Simulation summary

breithauptite (NiSb), under uniaxial strain of -1% in the [0001] direction | DFT-r2SCAN | mean transverse strain: 0.287 %
Ge3Si3N8 (R-3m), +1.2% uniaxial strain along [0001] | DFT-PBEsol | mean transverse strain: -0.134 %
ordered Hf₀.₅Ti₀.₅O₂ (I4̄m2), under uniaxial strain of +1% in the [001] direction | DFT-PBEsol | mean transverse strain: -0.305 %
InGaN2 (Pmc21), -0.5% uniaxial strain along [001] | DFT-PBE (remark: doubtful) | mean transverse strain: 0.128 %
Ge₂Si₃Sn (P3m1), under uniaxial strain of +1% in the [0001] direction | DFT-PBE | mean transverse strain: -0.190 %
GdRuNiSi2 (I-4m2), +1.5% uniaxial strain along [001] | DFT-PBE | mean transverse strain: -0.397 %
Cd2SSe (P3m1), +0.5% uniaxial strain along [0001] | DFT-PBEsol | mean transverse strain: -0.164 %
CoMnO₆Sr₂ (P4/mmm), under uniaxial strain of -3% in the [110] direction | DFT-PBEsol | mean transverse strain: 0.912 %
As₂Ga₇P₄Sb (R3m), under uniaxial strain of -1.5% in the [0001] direction | DFT-PBE | mean transverse strain: 0.278 %
Ni2Cu3 (I4/mmm), +2% uniaxial strain along [110] | DFT-PBEsol | mean transverse strain: -0.770 %
AlGaN2 (P4/mmm), -0.5% uniaxial strain along [110] | DFT-PBEsol | mean transverse strain: 0.154 %
Co₃IrSi₄ (R3), under uniaxial strain of +2% in the [0001] direction | DFT-PBE | mean transverse strain: -0.607 %
As₅Ga₄In₂Sb (P3m1), under uniaxial strain of +2% in the [112̄0] direction | DFT-r2SCAN | mean transverse strain: -0.471 %
CaCu5-type Co₅La, under uniaxial strain of +1% in the [11̄00] direction | DFT-PBEsol | mean transverse strain: -0.361 %
ordered InSb₀.₅As₀.₅ (P4̄m2), under uniaxial strain of +1.5% in the [001] direction | DFT-PBE | mean transverse strain: -0.501 %
α-MoSi₂, under uniaxial strain of +2.4% in the [001] direction | DFT-PBE | mean transverse strain: -0.410 %
ordered Mg₀.₅Zn₀.₅ (P6₃/mmc), under uniaxial strain of +2.4% in the [0001] direction | DFT-PBE | mean transverse strain: -0.587 %
ordered In₀.₅Ga₀.₅Sb (P3m1), under uniaxial strain of -4.5% in the [0001] direction | DFT-PBEsol | mean transverse strain: 1.097 %
CoAuAl3 (P3m1), -2% uniaxial strain along [0001] | DFT (LDA) | mean transverse strain: 0.491 %
ZrNbN2 (P4/mmm), -3% uniaxial strain along [110] | DFT-PBE | mean transverse strain: 0.559 %
H₇ReSr₃ (P6₃/mmc), under uniaxial strain of +1.5% in the [0001] direction | DFT-PBEsol | mean transverse strain: -0.365 %
21R-CSi (R3m), under uniaxial strain of +4.5% in the [11̄00] direction | DFT-PBEsol | mean transverse strain: -0.609 %
YAgTe2 (P-421m), +1% uniaxial strain along [110] | DFT-PBEsol | mean transverse strain: -0.269 %
tetragonal Cl₆K₂Sn (P4/mnc), under uniaxial strain of -3% in the [001] direction | DFT-r2SCAN | mean transverse strain: 1.187 %